Computed values

LAK + Boltzmann transport gives H adatom on fcc Cu(111), one per surface cell (slab cell with in-plane area A = 89 Å^2) (remark: the same calculation in r2SCAN missed its lab check) a drift-momentum loss fraction 1 − p on electron scattering (specular = 0) of 0.379, a (ρ − ρ$_{bulk}$)·d per surface of a thick film of 4.45 μΩ cm nm, a cross section for diffuse scattering per defect of 15.6 Å² and a rise in ρd above the clean-surface value, normalised to one defect per nm² of 1.83 μΩ cm nm.
LAK + Boltzmann transport gives hcp Ru(10-13) with a flat, clean surface (cut with its top layer 0.20 Å above the next, primitive surface cell) (remark: the same calculation in r2SCAN missed its lab check) a drift-momentum loss fraction 1 − p on electron scattering (specular = 0) of 0.608, a (ρ$_{film}$ − ρ$_0$)·t/2 for a thick film with two identical surfaces, averaged over current directions of 5.82 μΩ cm nm, a thickness-normalized surface resistivity contribution, Δρ·t per surface, thick film, [1$\bar{2}$10] current direction of 3.17 μΩ cm nm, a thickness-normalized surface resistivity contribution, Δρ·t per surface, thick film, [30$\bar{3}$$\bar{2}$] current direction of 8.47 μΩ cm nm, a degree of diffuse electron scattering 1 - p without relaxation (0 when purely specular) of 0.637 and a (ρ − ρ$_{bulk}$)·d per surface of a thick film in the fully diffuse limit of 9.57 μΩ cm nm.
PBEsol + Boltzmann transport gives Cl/NiAl(111) (CsCl type, Al termination, 1 adatom/cell) (slab cell with in-plane area A = 128 Å^2) (remark: the same calculation in r2SCAN missed its lab check on pure metals) a drift-momentum loss fraction 1 − p on electron scattering (specular = 0) of 0.718, a (ρ − ρ$_{bulk}$)·d per surface of a thick film of 11.24 μΩ cm nm, a cross section for diffuse scattering per defect of -6.0 Å² and a rise in ρd above the clean-surface value, normalised to one defect per nm² of -0.94 μΩ cm nm.
LAK + Boltzmann transport predicts that fcc Ir(100) with one adsorbed N atom per cell (118 Å² surface cell) (remark: the same calculation in r2SCAN missed its lab check) has a drift-momentum loss fraction 1 − p on electron scattering (specular = 0) of 0.437, a (ρ − ρ$_{bulk}$)·d per surface of a thick film of 3.28 μΩ cm nm, a cross section for diffuse scattering per defect of 20.2 Å² and a rise in ρd above the clean-surface value, normalised to one defect per nm² of 1.52 μΩ cm nm.
r2SCAN + Boltzmann transport predicts that Co-terminated fluorite CoSi2(100) with a flat, clean surface (primitive surface cell) (remark: this method missed its lab check on pure metals) has a drift-momentum loss fraction 1 − p on electron scattering (specular = 0) of 0.347, a (ρ − ρ$_{bulk}$)·d per surface of a thick film of 5.68 μΩ cm nm, a degree of diffuse electron scattering 1 - p without relaxation (0 when purely specular) of 0.351 and a (ρ − ρ$_{bulk}$)·d per surface of a thick film in the fully diffuse limit of 16.38 μΩ cm nm.
PBEsol + Boltzmann transport predicts that bcc Mo(100) roughened by a compact island of about half a monolayer of its own atoms (slab cell with in-plane area A = 159 Å^2) (remark: the same calculation in r2SCAN missed its lab check; the bare face reconstructs in this cell) has a drift-momentum loss fraction 1 − p on electron scattering (specular = 0) of 0.816 and a (ρ − ρ$_{bulk}$)·d per surface of a thick film of 10.00 μΩ cm nm.
LAK + Boltzmann transport gives pristine, atomically flat Al(111) surface of fcc Al (primitive in-plane cell) (remark: the same calculation in r2SCAN missed its lab check) a drift-momentum loss fraction 1 − p on electron scattering (specular = 0) of 0.486, a (ρ − ρ$_{bulk}$)·d per surface of a thick film of 4.69 μΩ cm nm, a degree of diffuse electron scattering 1 - p without relaxation (0 when purely specular) of 0.485 and a (ρ − ρ$_{bulk}$)·d per surface of a thick film in the fully diffuse limit of 9.67 μΩ cm nm.
r2SCAN + Boltzmann transport gives Y-terminated D019 Al3Y(10-10) with a flat, clean surface (cut with its top layer 0.24 Å above the next (Al) layer, primitive surface cell) (remark: this method missed its lab check on pure metals) a drift-momentum loss fraction 1 − p on electron scattering (specular = 0) of 0.177, a (ρ$_{film}$ − ρ$_0$)·t/2 for a thick film with two identical surfaces, averaged over current directions of 5.03 μΩ cm nm, a thickness-normalized surface resistivity contribution, Δρ·t per surface, thick film, [0001] current direction of 1.74 μΩ cm nm, a thickness-normalized surface resistivity contribution, Δρ·t per surface, thick film, [1$\bar{2}$10] current direction of 8.33 μΩ cm nm, a degree of diffuse electron scattering 1 - p without relaxation (0 when purely specular) of 0.187 and a (ρ − ρ$_{bulk}$)·d per surface of a thick film in the fully diffuse limit of 28.51 μΩ cm nm.
PBEsol + SOC + Boltzmann transport predicts that bcc W(110) with one adsorbed Ru atom per cell (114 Å² surface cell) (remark: the same calculation in r2SCAN missed its lab check) has a drift-momentum loss fraction 1 − p on electron scattering (specular = 0) of 0.349, a (ρ$_{film}$ − ρ$_0$)·t/2 for a thick film with two identical surfaces, averaged over current directions of 5.51 μΩ cm nm, a thickness-normalized surface resistivity contribution, Δρ·t per surface, thick film, [001] current direction of 5.90 μΩ cm nm, a thickness-normalized surface resistivity contribution, Δρ·t per surface, thick film, [1$\bar{1}$0] current direction of 5.11 μΩ cm nm, a cross section for diffuse scattering per defect of 32.1 Å² and a rise in ρd above the clean-surface value, normalised to one defect per nm² of 5.05 μΩ cm nm.
PBEsol + Boltzmann transport predicts that O-adsorbed NiSi(010) surface in the MnP structure, 1 O atom per cell (slab cell with in-plane area A = 114 Å^2) (remark: the same calculation in r2SCAN missed its lab check on pure metals) has a drift-momentum loss fraction 1 − p on electron scattering (specular = 0) of 0.705, a (ρ$_{film}$ − ρ$_0$)·t/2 for a thick film with two identical surfaces, averaged over current directions of 15.33 μΩ cm nm, a thickness-normalized surface resistivity contribution, Δρ·t per surface, thick film, [100] current direction of 11.91 μΩ cm nm, a thickness-normalized surface resistivity contribution, Δρ·t per surface, thick film, [001] current direction of 18.76 μΩ cm nm, a cross section for diffuse scattering per defect of 35.5 Å² and a rise in ρd above the clean-surface value, normalised to one defect per nm² of 7.72 μΩ cm nm.
r2SCAN + Boltzmann transport gives C54 TiSi2(001) under a thin melt-quenched Al2O3 layer (layer of 51 atoms per nm², mean of 2 samples, 157 Å² surface cell, with a the shortest axis and c the longest) (remark: this method missed its lab check on pure metals; a learned potential made the layer; the bare face reconstructs in this cell) a drift-momentum loss fraction 1 − p on electron scattering (specular = 0) of 0.548, a (ρ$_{film}$ − ρ$_0$)·t/2 for a thick film with two identical surfaces, averaged over current directions of 9.00 μΩ cm nm, a thickness-normalized surface resistivity contribution, Δρ·t per surface, thick film, [100] current direction of 9.07 μΩ cm nm and a thickness-normalized surface resistivity contribution, Δρ·t per surface, thick film, [010] current direction of 8.92 μΩ cm nm.
PBEsol + Boltzmann transport gives CsCl-type IrAl(110) with one adsorbed Ti atom per cell (101 Å² surface cell) (remark: the same calculation in r2SCAN missed its lab check on pure metals; a wider cell would probably scatter more) a drift-momentum loss fraction 1 − p on electron scattering (specular = 0) of 0.353, a (ρ$_{film}$ − ρ$_0$)·t/2 for a thick film with two identical surfaces, averaged over current directions of 14.43 μΩ cm nm, a thickness-normalized surface resistivity contribution, Δρ·t per surface, thick film, [001] current direction of 10.48 μΩ cm nm, a thickness-normalized surface resistivity contribution, Δρ·t per surface, thick film, [1$\bar{1}$0] current direction of 18.24 μΩ cm nm, a cross section for diffuse scattering per defect of 12.2 Å² and a rise in ρd above the clean-surface value, normalised to one defect per nm² of 4.99 μΩ cm nm.
r2SCAN + Boltzmann transport gives Si-terminated C54 TiSi2(010) with 16.0 O atoms per nm², deposited at random and annealed (mean of 2 samples, cut with its top layer 0.72 Å above the next (Ti) layer, 163 Å² surface cell, with a the shortest axis and c the longest) (remark: this method missed its lab check on pure metals; the bare face reconstructs in this cell) a drift-momentum loss fraction 1 − p on electron scattering (specular = 0) of 0.776, a (ρ$_{film}$ − ρ$_0$)·t/2 for a thick film with two identical surfaces, averaged over current directions of 15.02 μΩ cm nm, a thickness-normalized surface resistivity contribution, Δρ·t per surface, thick film, [100] current direction of 14.70 μΩ cm nm and a thickness-normalized surface resistivity contribution, Δρ·t per surface, thick film, [001] current direction of 15.33 μΩ cm nm.
LAK + Boltzmann transport gives O adatom on fcc Rh(110), one per surface cell (slab cell with in-plane area A = 123 Å^2) (remark: the same calculation in r2SCAN missed its lab check) a drift-momentum loss fraction 1 − p on electron scattering (specular = 0) of 0.610, a (ρ$_{film}$ − ρ$_0$)·t/2 for a thick film with two identical surfaces, averaged over current directions of 3.62 μΩ cm nm, a thickness-normalized surface resistivity contribution, Δρ·t per surface, thick film, [1$\bar{1}$0] current direction of 3.07 μΩ cm nm, a thickness-normalized surface resistivity contribution, Δρ·t per surface, thick film, [001] current direction of 4.18 μΩ cm nm, a cross section for diffuse scattering per defect of 10.6 Å² and a rise in ρd above the clean-surface value, normalised to one defect per nm² of 0.63 μΩ cm nm.
PBEsol + Boltzmann transport predicts that SiO$_2$/Mo(211) interface with a thin melt-quenched SiO$_2$ layer on bcc Mo (film areal density 39×10¹⁴ cm⁻², averaged over 2 structural models, A = 146 Å²) (remark: the same calculation in r2SCAN missed its lab check; a learned potential made the layer) has a drift-momentum loss fraction 1 − p on electron scattering (specular = 0) of 0.745, a (ρ$_{film}$ − ρ$_0$)·t/2 for a thick film with two identical surfaces, averaged over current directions of 8.30 μΩ cm nm, a thickness-normalized surface resistivity contribution, Δρ·t per surface, thick film, [1$\bar{1}$$\bar{1}$] current direction of 7.42 μΩ cm nm and a thickness-normalized surface resistivity contribution, Δρ·t per surface, thick film, [01$\bar{1}$] current direction of 9.19 μΩ cm nm.
r2SCAN + Boltzmann transport gives Al-terminated θ-CuAl2(001) with 16.0 O atoms per nm², deposited at random and annealed (averaged over 2 independent structures, in-plane cell area 144 Å²) (remark: this method missed its lab check on pure metals) a drift-momentum loss fraction 1 − p on electron scattering (specular = 0) of 0.807 and a (ρ − ρ$_{bulk}$)·d per surface of a thick film of 16.06 μΩ cm nm.